formula; symmetry; case; method; remark; surface energy [J/m²]
AlGa2As3(11-20) surface; P3m1; slab thickness = 10.0 Å; PET-OMat-S (machine-learned potential); -; 0.60
FeB-type HfSi(010) surface; Pnma; slab thickness = 9.4 Å; PET-OMAD-S (machine-learned potential); -; 2.00
MoMn; Cmmm; (010) surface, 12.7 Å film; DFT (PBEsol); -; 2.89
Ga2Al3As4Sb(11-20) surface; R3m; slab thickness = 6.2 Å; DFT (PBE); -; 0.62
NbW(010) surface; Cmmm; slab thickness = 6.8 Å; BLYP; doubtful: it includes the strain energy of another functional's geometry; 2.24
VMoN2; P63/mmc; (10-10) surface, 4.8 Å film; DFT-LDA; doubtful: it includes the strain energy of another functional's geometry; 2.96
ordered Ge0.5Sn0.5C(11-20) surface; R3m; slab thickness = 5.1 Å; PET-MAD-S 1.6 (machine-learned potential); -; 0.79
C14 ZrAl2(10-10) surface; P6_3/mmc; slab thickness = 9.1 Å; r2SCAN meta-GGA; -; 1.80
NbSiC2(10-10) surface; P6_3mc; slab thickness = 5.5 Å; DFT-LDA; -; 1.90
Sc2AlN3(001) surface; Cmcm; slab thickness = 6.5 Å; LAK; doubtful: it includes the strain energy of another functional's geometry; 1.04
anticotunnite Na2S(010) surface; -; slab thickness = 6.5 Å; PET-OMAD-S (machine-learned potential); -; 0.48
Cu2InAlO4; P-3m1; (10-10) surface, 5.3 Å film; DFT (PBEsol); -; 0.67
CrPtTe4(10-10) surface; P-3m1; slab thickness = 13.7 Å; DFT (PBEsol); -; 0.79
galena (PbS); Fm-3m; (001) face, slab thickness = 8.9 Å; r2SCAN meta-GGA; doubtful: it includes the strain energy of another functional's geometry; 0.31
LiAsSe2(110) surface; C2/m; slab thickness = 10.8 Å; PBE+D3; doubtful: it includes the strain energy of another functional's geometry; 0.27
Cu2Sb-type MnAlGe; P4/nmm; (001) surface, 11.7 Å film; MACE-MPA-0 (machine-learned potential); -; 1.36
HfVSi; P4/nmm; (100) surface, 5.4 Å film; PET-OMAD-S (machine-learned potential); -; 2.62
AlB2N2P(100) surface; Imm2; slab thickness = 7.7 Å; DFT (PBEsol); -; 1.59
MnP-type NiSi; Pnma; (100) surface, 7.6 Å film; SevenNet-0 (machine-learned potential); -; 1.71
InGaS3(10-10) surface; R32; slab thickness = 3.7 Å; vdW-DF-cx; doubtful: it includes the strain energy of another functional's geometry; 0.25
Ca2Zn2S3Se; P3m1; (11-20) surface, 6.3 Å film; CHGNet 0.3.0 (machine-learned potential); -; 0.31
2H-CuGaO2(11-20) surface; -; slab thickness = 7.6 Å; PET-OMAD-S (machine-learned potential); -; 1.07
monoclinic NaOH(010) surface; P2_1/m; slab thickness = 6.7 Å; SevenNet-l3i5 (machine-learned potential); doubtful; 0.37
SrHg(110) surface; Pm-3m; slab thickness = 14.2 Å; DFT (PBE); -; 0.49